First-principles data

| Crystal | Space group | Case | Theory | Remark | Result |
|---|---|---|---|---|---|
| C15 TaCo2 | - | cobalt-site titanium, 25% Ti | r²SCAN | - | density of states within about 0.4 eV of the Fermi energy 0.974 states/eV per atom; spin polarization near the Fermi level -4.43 %; total spin magnetic moment of the cell 1.251 μB; maximum local spin moment 0.261 μB |
| Y8CN3 | R-3m | neutral vacant carbon site, 48-atom cell | r²SCAN | - | average displacement of first-nearest-neighbor atoms away from the defect site 0.067 angstrom; largest displacement of a host atom 0.069 angstrom |
| NaBa3NbO6 | R-3c | neutral barium interstitial, 44-atom cell | HSE | - | theoretical largest gap near EF 4.502 eV; theoretical HOMO-LUMO energy gap ΔEHL 0.000 eV |
| Zr2Co2Sn (100) surface | P4/mbm | 10.6 Å film | HSE | - | theoretical VBM–CBM gap 0.00 eV |
| YSc2Ni3 (110) surface | P4/mmm | 6.8 Å film | LDA | - | work function 3.60 eV |
| YScPd | Pnma | Co substituting for Pd, 1 in 8 | WC | - | density of states within about 0.4 eV of the Fermi energy 1.092 states/eV per atom |
| Zr6PtPd (100) surface | I4/mmm | 4.7 Å film | r2SCAN+D3(BJ)-ATM | doubtful: it includes the strain energy of another functional's geometry | specific surface energy 1.77 J/m² |
| Hf2ZrNi (110) surface | P4/mmm | 11.2 Å film | r²SCAN | - | density of states within about 0.2 eV of the Fermi energy 0.897 states/eV per atom |
| LaCo | R-3m | - | GGA-PBEsol | - | density of states within about 0.4 eV of the Fermi energy 1.512 states/eV per atom |
| NaMg2AlS4 | I-42m | (100) surface, 12.0 Å film | BLYP | - | theoretical VBM–CBM gap 2.18 eV |
| Cu6Zn5Ge | P2/m | neutral nitrogen interstitial, 24-atom cell | r²SCAN | - | largest displacement of a host atom 0.212 angstrom |
| ZnReF6 (11-20) surface | R-3 | 10.3 Å film | r²SCAN | - | specific surface energy 0.78 J/m² |
| actinium | Fm-3m | - | r²SCAN | - | bulk modulus 22 GPa |
| Mg2Cu3Ge | P63/mmc | Ni substituting for Cu, 1 in 18 | HSE | - | density of states within about 0.4 eV of the Fermi energy 0.174 states/eV per atom |
| Ga2B5N6As | Cm | Cd substituting for Ga (3-fold site), 1 in 6 | LDA | doubtful: it includes the strain energy of another functional's geometry | substitution energy E_sub 2.66 eV |
| Be12Nb | I4/mmm | neutral beryllium antisite on the niobium site, 52-atom cell | HSE | - | density of states within about 0.4 eV of the Fermi energy 0.141 states/eV per atom |